PET-MAD, on structures that it relaxed and DFT didn't gives the (110) surface plane of orthorhombic NiAsP [No. 31] (remark: on (110), nearest to Ni and P) a machine-learned force field (MLFF) energy of side-by-side CH4 dissociation products at MLFF-optimized geometries of 0.27 eV.

PET-MAD, on structures that it relaxed and DFT didn't predicts that the (210) surface of LaPtZn [Pnma] (remark: on (210), nearest to La and Pt) has a machine-learned force field (MLFF) energy of side-by-side CH4 dissociation products at MLFF-optimized geometries of 0.01 eV.

PET-MAD, on structures that it relaxed and DFT didn't gives the (001) surface plane of orthorhombic ErScIr2Ga4 [No. 38] (remark: on the Sc side of (001), nearest to Ir and Sc) a machine-learned force field (MLFF) energy of side-by-side CH4 dissociation products at MLFF-optimized geometries of -0.08 eV.

PET-MAD, on structures that it relaxed and DFT didn't gives the (10-12) surface of ThRhP [P63/mmc] (remark: on (10−12), nearest to Rh) a machine-learned force field (MLFF) energy of side-by-side CH4 dissociation products at MLFF-optimized geometries of -0.56 eV.

PET-MAD, on structures that it relaxed and DFT didn't predicts that the (001) surface of YIrGe2 [Immm] (remark: on (001), nearest to Ge and Y) has a machine-learned force field (MLFF) energy of side-by-side CH4 dissociation products at MLFF-optimized geometries of 0.16 eV.